DFT-r2SCAN gives orthorhombic MnCuF4 (No. 65) (remark: doubtful: it includes the strain energy of another functional's geometry) an enthalpy of formation of -2.35 eV per atom. DFT-PBEsol gives a two-dimensional crystal of TaSnSe4 (uniaxial Δa/a0 = +3% at fixed transverse dimensions, with a the shortest lattice vector) a mean distance to the closest neighbouring atom of 2.611 angstrom, a z_max − z_min of the atomic positions of 3.080 angstrom, a shortest Ta–neighbor distance in the first coordination shell of 2.562 angstrom and a distance from tantalum to the furthest atom in its first coordination sphere of 2.615 angstrom.